First-principles data

Formula  Space group  System  experimental value  Functional  Remark  Result
CsMg2Cd2As3 (cesium magnesium cadmium arsenide)  No. 99  -  -  DFT (r2SCAN)  -  calculated band gap 1.34 eV
CsRbLi2Mg2O4  No. 8  -  -  DFT (r2SCAN)  -  volume 14.6 Å³/atom
Ta-Nb-Mn-Fe compound Ta4Nb4MnFe  No. 65  +0.8% axial strain in the [010] direction  -  MACE-MPA-0 (machine-learned potential)  -  volume 16.8 Å³/atom
Hg5Se4Te  No. 160  +2.4% axial strain in the [0001] direction  -  Stillinger-Weber (force field)  -  lowest optical phonon at the zone centre (negative if imaginary) 24.21 cm⁻¹
PbB2HfS6  R-3  -  -  MACE-MPA-0 (machine-learned potential)  -  elastic constant C44 19.50 GPa; Poisson's ratio (Hill average) 0.322; longitudinal speed of sound in a polycrystal 4.352 km/s; transverse speed of sound in a polycrystal 2.228 km/s; elastic Debye temperature 265.3 K
Cs2O8IBr  No. 119  -  -  hybrid DFT (HSE06)  -  volume 22.3 Å³/atom
K2Pb2S3 (potassium lead sulfide)  No. 12  -  -  WC  -  volume 32.1 Å³/atom
In4BAs2PSb2  No. 8  under biaxial strain of -2.4% in the (001) plane  -  DFT (LDA)  -  energy relative to the unstrained cell 10.52 meV/atom; mean in-plane stress, positive in tension -2.779 GPa
Cu2MnSnSSe3  No. 8  -  -  DFT (r2SCAN)  -  density of states within about 0.2 eV of the Fermi level 0.035 states/eV per atom; spin polarisation near the Fermi level 61.85 %; largest spin moment on one atom 4.327 μB
Mg4SnSSe4  R3m  -  -  PET-MAD-S 1.6 (machine-learned potential)  without LO-TO splitting  highest zone-center phonon 333 cm-1
Ga4Se3S5  No. 1  -  -  DFT (LDA)  -  calculated smallest direct gap 0.926 eV
CrCuTe4 (chromium copper telluride)  No. 10  biaxially strained by +3% in the (100) plane, cell otherwise fixed  -  DFT-PBEsol  -  lowest optical phonon at the zone centre (negative if imaginary) 48.49 cm⁻¹
Nb3VZn2C2  P3m1  -  -  hybrid DFT (HSE06)  -  density of states within about 0.2 eV of the Fermi level 0.300 states/eV per atom
BeHg3S4 (beryllium mercury sulfide)  No. 215  -  -  vdW-DF3-opt2  -  energy of mixing from BeS and HgS in the F-43m structure 42.35 meV/atom
Zr2SSe3  No. 6  -  -  rev-vdW-DF2  doubtful: it includes the strain energy of another functional's geometry  formation energy -1.45 eV/atom
Zr2SnS5Se  No. 156  pressure: 3 GPa  -  PET-OMAD-S+D3(BJ) (machine-learned potential)  without LO-TO splitting  highest zone-center phonon 367 cm-1
Lu2AsTe  No. 166  -  -  hybrid DFT (HSE06)  without LO-TO splitting  highest zone-center phonon 203 cm-1
Ti3Si2 (titanium silicide)  No. 127  -  -  DFT (r2SCAN)  -  resistivity from phonons at 300 K (in the basal plane) 41.01 μΩ cm; resistivity from phonons at 300 K (along c) 21.69 μΩ cm; electron-phonon coupling constant λ 0.322; electrons' mean free path at 300 K 4.407 nm
NbRh3Ga2  P4/mmm  -  -  SevenNet-0 (machine-learned potential)  -  lowest optical phonon at the zone centre (negative if imaginary) 68.71 cm⁻¹
Zr2N2O  No. 139  biaxially strained by +1.6% in the (001) plane, cell otherwise fixed  -  DFT-PBEsol  -  energy relative to the unstrained cell 8.573 meV/atom; mean in-plane stress, positive in tension 4.859 GPa
BaSr2NiO4  C2/c  at 5 GPa  -  hybrid DFT (HSE06)  -  volume 15.6 Å³/atom
PbCdSn2Se4  Pmmm  +1.12% shear strain between [100] and [010]  -  SevenNet-0 (machine-learned potential)  without LO-TO splitting  highest zone-center phonon 141 cm-1
Fe-Ru-In compound Fe2RuIn3  No. 123  -  -  DFT (r2SCAN)  doubtful  lowest optical phonon at the zone centre (negative if imaginary) 61.12 cm⁻¹
Ga4AlN4Sb  No. 160  -  -  DFT (r2SCAN)  -  density of states within about 0.2 eV of the Fermi level 0.108 states/eV per atom
AlB2-type ZrB2  P6/mmm  -  resistivity 9.2 μΩ cm (hexagonal)  DFT-PBEsol  doubtful: two programs disagree under PBEsol  resistivity at 300 K 4.8 μΩ cm
MgNiP  P-6m2  -  -  DFT-PBEsol  -  elastic Debye temperature 450.3 K
SrAgZn  Imm2  -  -  PET-OMAD-S (machine-learned potential)  -  shear modulus (Hill average) 13.64 GPa; Young's modulus (Hill average) 36.90 GPa; Poisson's ratio (Hill average) 0.352; longitudinal speed of sound in a polycrystal 3.129 km/s; transverse speed of sound in a polycrystal 1.495 km/s; elastic Debye temperature 174.4 K
rubidium hexafluorotantalate  No. 225  +2% [001] uniaxial strain, lateral dimensions fixed  -  DFT (r2SCAN)  -  energy relative to the unstrained cell 1.024 meV/atom; uniaxial stress, positive in tension 0.578 GPa
Li5H4F  No. 12  -  -  DFT-PBEsol  without LO-TO splitting  highest zone-center phonon 1051 cm-1
NaGaIn2F6 (sodium gallium indium fluoride)  No. 166  -  -  DFT-PBEsol  -  mean electronic relative permittivity 3.469; long-wavelength refractive index (mean over directions) 1.863; birefringence (extraordinary less ordinary index) 0.000
GaAlNSb  No. 115  -  -  vdW-DF3-opt1  -  formation energy -0.21 eV/atom
Hg8Se5Te3  No. 156  -  -  DFT (r2SCAN)  without LO-TO splitting  highest zone-center phonon 171 cm-1